First-principles data

When trigonal GaVTaC [#164] is calculated with DFT-r2SCAN, the interband ε2 (0.5 eV) is 43, the interband ε2 (0.75 eV) is 23, the interband ε2 (1 eV) is 28, the interband ε2 (1.25 eV) is 27, the interband ε2 (1.5 eV) is 23 and the interband ε2 (2 eV) is 19. When hexagonal PdGdP [#194] is calculated with DFT-r2SCAN, the plasma frequency is 2.78 eV, the rms Fermi velocity is 4.47 ×10⁵ m/s, the resistivity times mean free path is 32.6 ×10⁻¹⁶ Ω m², the lowest plasma frequency is 2.07 eV, the highest plasma frequency is 3.08 eV and the resistivity times mean free path along best axis is 29.1 ×10⁻¹⁶ Ω m². When LaSc5Ru4 [P4/mmm] is calculated with DFT-r2SCAN, the shear modulus is 41.1 GPa, the Young's modulus is 107 GPa, the Poisson ratio is 0.30, the density is 6.64 g/cm³, the hydrostatic bulk modulus is 89.4 GPa and the universal anisotropy index is 0.95. When orthorhombic W3B [#63] is calculated with DFT-r2SCAN, the states at the Fermi level per eV per atom of its element (W 5d) is 0.59 and the states at the Fermi level per eV per atom of its element (B 2p) is 0.067.